{"formula": "CoFe", "case": "(110) thin film, thickness ~8 Å, Pt replacing the outermost Fe atoms", "xc": "r²SCAN", "N(E) within ~0.2 eV of E_F [states/eV per atom]": 0.688, "spin polarization near E_F [%]": -63.14, "maximum atom-resolved spin moment [Bohr magnetons]": 2.952}
{"formula": "Cs₂ZnSnTe₂Se₂", "sg": "C2", "xc": "LDA", "ΔE_f [eV per atom]": -0.7}
{"formula": "CsRbK2Cl4", "sg": "P2/m", "case": "neutral Cl interstitial, 32-atom cell", "xc": "r²SCAN+rVV10", "net spin magnetisation per cell [Bohr magnetons]": 1, "maximum atom-resolved spin moment [Bohr magnetons]": 0.482}
{"formula": "U₃Pd₂PtIn₃", "sg": "P-6", "xc": "HSE12", "magnetization M [Bohr magnetons per atom]": 0.8}
{"formula": "Cd2STe", "sg": "R3m", "xc": "HSE", "calculated E_g (direct) [eV]": 0.887}
{"formula": "Fe2Co3", "case": "(0001) film, about 8 Å thick ({111} on the underlying cubic axes), with Pd for the outermost Co", "xc": "N12", "N(E) within ~0.2 eV of E_F [states/eV per atom]": 0.852, "spin polarization near E_F [%]": -79.91, "maximum atom-resolved spin moment [Bohr magnetons]": 2.769}
{"formula": "MgNi₂Al(110) surface", "sg": "P4/mmm", "case": "4.1 Å thick film", "xc": "HSE", "N(E) within ~0.2 eV of E_F [states/eV per atom]": 0.468}
{"formula": "Ag2CdSiSeTe3", "sg": "Cm", "case": "(010) surface, 17.5 Å film", "xc": "HSE", "calculated E_g (direct) [eV]": 1.425}
{"formula": "Ir₂CuZn₅", "sg": "I4/mmm", "case": "Rh at the Ir position (Rh_Ir), 1-in-8 replacement", "xc": "r²SCAN", "lattice parameter a [Å]": 5.348, "c [Å]": 7.427, "⟨d⟩ from the doped site to its 12 NNs [Å]": 2.659, "change in cell volume per atom [%]": -0.121}
{"formula": "CaAgGe2", "sg": "Pnma", "case": "(001) surface, 11.1 Å film", "xc": "r²SCAN", "E_vac − E_F [eV]": 3.9}
{"formula": "Ni₈ZnSi₂(010) surface", "sg": "Immm", "case": "9.3 Å thick film", "xc": "r²SCAN+rVV10", "surface energy γ [J/m^2]": 2.7}
{"formula": "WRh₅", "sg": "Amm2", "case": "neutral Rh vacancy defect (v_Rh) (site 5 of 5), 36-atom cell, W-rich growth conditions", "xc": "r²SCAN", "defect formation enthalpy ΔH_f [eV]": 2.1}
{"formula": "tantalum(IV) oxide(001) surface", "sg": "P2₁/c", "case": "10.1 Å thick film", "xc": "GGA-PBEsol", "ionisation energy [eV]": 4.4}
{"formula": "Cd5ZnTe6", "sg": "R3", "case": "Se substituting for Te (site 3 of 4), 1 in 12", "xc": "r²SCAN", "substitutional energy [eV]": -0.4}
{"formula": "RuRh₂NiAl₄(110) surface", "sg": "P4mm", "case": "6.3 Å thick film", "xc": "r²SCAN+rVV10", "N(E) within ~0.2 eV of E_F [states/eV per atom]": 0.408}
{"formula": "ordered Sr₀.₅Ca₀.₅I₂", "sg": "P2/m", "xc": "HSE06+D3", "remark": "doubtful", "electron effective mass [m0]": 0.64}